DFT results

1. ScInN2 in P3m1, (11-20) surface, 5.3 Å film: DFT-LDA ionization energy 4.55 eV
2. SiGeO4 in P21, (100) surface, 4.4 Å film: TPSS electron affinity 4.10 eV
3. (110)-oriented ordered Hf$_{0.25}$Ti$_{0.75}$ surface in P4/mmm, No. 123, film 8.5 angstroms in thickness: MACE-MPA-0 (machine-learned potential) surface energy 1.44 J/m2
4. Ga$_{2}$InN$_{3}$ in P3m1, No. 156: DFT-LDA lattice constant a 3.260 Å, lattice constant c 16.09 Å
5. Ta2O5 in Pmmn, (010) surface, 13.1 Å film: DFT (PBE) electron affinity 4.54 eV; vs experiment: Ta2O5 (phase not stated): electron affinity 3.3 eV
6. wurtzite AlP in P63mc, (10-10) surface, 6.6 Å film: DFT-LDA mean distance to the nearest neighbour 2.293 Å, distance between the film's outermost nuclei 4.839 Å, shortest distance between two atoms 2.254 Å
7. (11$\bar{2}$0)-oriented VTaC surface in P3m1, No. 156, film 7.6 angstroms in thickness: MACE-MPA-0 (machine-learned potential) surface energy 3.02 J/m2
8. MoWTaN$_{3}$ in R3, No. 146: DFT (PBE) density of states within about 0.4 eV of the Fermi level 0.498 states/eV per atom
9. (110)-oriented MoNb surface in I4$_{1}$/amd, No. 141, film 9.0 angstroms in thickness: DFT-LDA work function 4.64 eV
10. (100)-oriented GeSe$_{2}$ surface in Fdd2, No. 43, film 9.8 angstroms in thickness: HSE06@PBE ionization energy 5.98 eV
11. (10$\bar{1}$0)-oriented RbC$_{8}$ surface in P6/mmm, No. 191, film 4.3 angstroms in thickness: DFT-LDA surface energy 2.54 J/m2
12. MgTaVO6 in Amm2: r2SCAN meta-GGA (remark: doubtful) mean electron effective mass 2.58 m_e
13. Zn$_{2}$MgO$_{3}$ in Pmm2, No. 25, Ag$_\text{Zn}$ (site 3 of 3), doped with 6.25% silver: r²SCAN+D3(BJ)-ATM net spin moment of the cell 1 μB, largest spin moment on one atom 0.280 μB
14. InSb, (10-10) film, about 12 Å thick, with Bi for the outermost Sb: r2SCAN meta-GGA electron affinity 3.64 eV
15. AlGa7Te2Se2S4, sheet: DFT (PBEsol) (remark: doubtful) ionization energy 5.50 eV
16. ordered Sn$_{0.5}$Si$_{0.5}$C in P$\bar{4}$m2, No. 115, neutral Va$_\text{Sn}$, supercell size: 32 atoms, reference: pure elements: MS2 (remark: doubtful: it includes the strain energy of another functional's geometry) formation energy 5.12 eV